First-principles data

monoclinic zirconia, nearest-neighbor O_i–H_i pair, charge 0, spin 1/2, about C1 symmetry, nucleus: Zr with 7 O at 2.04 to 2.30 Å, 2.22 Å from the atom with the most spin | DD-PBE0 on HSE06 geometries (remark: this charge is never the stable one) | ⁹¹Zr nuclear quadrupole coupling constant (NQCC): -35.0 MHz | Voronoi spin population of the atom: -0.011 electrons